Calculated properties

When Sr2ScReO6 [Fm-3m, #225] (+0.75% equibiaxial strain in (001)) is calculated with optB86b-vdW (remark: doubtful), the spin polarisation near the Fermi level is 25.84 % and the largest spin moment on one atom is 0.545 μB.

We ran DFT-PBEsol on Co2Pd2Mn [R3m, #160] and found that its spin polarisation near the Fermi level is -30.24 % and its largest spin moment on one atom is 3.317 μB.

We ran DFT (LDA) on HfVO4 [Pmc2_1, #26] (remark: doubtful) and found that its spin polarisation near the Fermi level is 46.46 %.

When Ba2TiMoS6 [P-3m1, #164] is calculated with DFT-r2SCAN (remark: doubtful), the spin polarisation near the Fermi level is 65.99 % and the largest spin moment on one atom is 0.702 μB.

When SrVO2Se [P4/mmm, #123] (with the lattice vectors of SrNbO2Se) is calculated with DFT-PBEsol (remark: doubtful), the spin polarisation near the Fermi level is 92.76 % and the largest spin moment on one atom is 0.957 μB.

When tetragonal La2CoO4 [I4/mmm, #139] (ferromagnetically ordered) is calculated with DFT-PBE (remark: doubtful), the spin polarisation near the Fermi level is -52.37 %.

When Sr2ZrRuO6 [P4/mmm] is calculated with DFT-PBE, the spin polarisation near the Fermi level is -59.10 %.

We ran DFT-PBE on Sr2RuFeO6 [P4/mmm] (remark: doubtful) and found that its spin polarisation near the Fermi level is 23.87 %.

When NdGdV2O6 [P4/mmm, #123] is calculated with DFT-PBE (remark: doubtful), the spin polarisation near the Fermi level is 28.20 %.

When Mg2LaNi9 [R-3m, #166] (+0.5% equibiaxial strain in (0001)) is calculated with DFT-PBEsol (remark: doubtful), the spin polarisation near the Fermi level is -22.08 %.

We ran DFT-PBE on Sr2RuTaO6 [P4/mmm, #123] (remark: doubtful) and found that its spin polarisation near the Fermi level is -31.47 %.

We ran DFT-PBE on Sr3TiRuO7 [I4mm, #107] (with the lattice vectors of Sr3HfRuO7) and found that its spin polarisation near the Fermi level is -35.99 % and its largest spin moment on one atom is 1.395 μB.

When CoNiGeSi [P4mm] (on the lattice of PtNiGeSi) is calculated with DFT-PBEsol (remark: doubtful), the spin polarisation near the Fermi level is -44.89 %.

We ran DFT-PBE on VAl3N [Pm-3m] and found that its spin polarisation near the Fermi level is -88.24 % and its largest spin moment on one atom is 0.858 μB.

We ran DFT-PBE on Mn6IrFeN2 [Fm-3m, #225] (-1.2% equibiaxial strain in (001)) and found that its spin polarisation near the Fermi level is 9.00 %, its largest spin moment on one atom is 2.755 μB and its mean in-plane stress, positive in tension is -8.092 GPa.

We ran DFT-PBE on MgCuZn4O6 [P3m1, #156] (+1.5% equibiaxial strain in (0001)) (remark: doubtful) and found that its spin polarisation near the Fermi level is -34.41 %.

When Ba2RuVO6 [P4/mmm, #123] (+2% [110] uniaxial strain) is calculated with DFT-PBE (remark: doubtful), the spin polarisation near the Fermi level is -7.88 %.

Experimentally, unstrained LuVO3 (distorted perovskite, Pnma) has an ordered moment of 1.18 μB (for V, 4.2 K, neutron diffraction). When LuVO3 [Pm-3m] (on the lattice of PrVO3) is calculated with PBEsol+U (remark: doubtful), the spin polarisation near the Fermi level is 26.44 % and the largest spin moment on one atom is 0.537 μB.

We ran DFT (LDA) on Cs2TlVF6 [Fm-3m] and found that its spin polarisation near the Fermi level is 100 % and its largest spin moment on one atom is 1.786 μB.

When Ce2O2Te [I4/mmm, #139] is calculated with DFT-PBE, the spin polarisation near the Fermi level is 99.90 % and the largest spin moment on one atom is 0.928 μB.

When a sheet of Bi3TiTe6 is calculated with DFT-PBEsol (remark: doubtful: the average over energy may be far from the value at the Fermi level itself, and can even change the other way), the spin polarisation near the Fermi level is 93.81 %.

We ran DFT-PBEsol on HfNb2VO8 [Cmmm] (+0.8% uniaxial strain along [001]) and found that its spin polarisation near the Fermi level is 63.63 %, its largest spin moment on one atom is 1.470 μB, its energy relative to the unstrained cell is 0.605 meV/atom and its uniaxial stress, positive in tension is 2.143 GPa.

When Cs2NaCoF6 [Fm-3m, #225] (-0.5% [111] uniaxial strain) is calculated with DFT-PBE, the spin polarisation near the Fermi level is -100 % and the largest spin moment on one atom is 3.009 μB.

We ran optB88-vdW on MnPtAl4 [I422, #97] (with the lattice vectors of MnCuAl4) (remark: doubtful) and found that its spin polarisation near the Fermi level is 10.86 %.